Calculations on the defect of charge +2 in silicon comprising 2 added O, 1 added S and 1 missing Si (geometry 014267) with PBEsol yield an E − E_start of -0.91 eV. Calculations on BN: monolayer hexagonal BN with 2 N removed, structure debe3f with r²SCAN yield an E − E_start of -1.68 eV. With r²SCAN, we obtain for CdTe: CdTe with 2 Cl added and 3 Te removed, in charge state +2, structure 270135 an E − E_start of -0.29 eV. Calculations on HfO2: polar orthorhombic HfO2 with 1 C, 1 Ti and 1 H added, and 1 Hf removed, in charge state +1, structure ef5eca with PBEsol yield an E − E_start of 0.72 eV. Calculations on In2O3: In2O3 with 3 O removed, in charge state +2, structure 61d4c4 with r²SCAN yield an E − E_start of 0.11 eV. Calculations on MgO: MgO with 2 B and 1 C added, and 1 Mg removed, in charge state −2, structure 0fda15 with PBEsol yield an E − E_start of -0.17 eV. With r²SCAN, we obtain for Al2O3: α-Al2O3 with 2 N added and 1 O removed, in charge state −2, structure 3e4474 an E − E_start of -0.11 eV. Calculations on WSe2: monolayer WSe2 with 2 Nb added, and 1 Se and 2 W removed, structure 21531b with r²SCAN yield an E − E_start of -0.48 eV.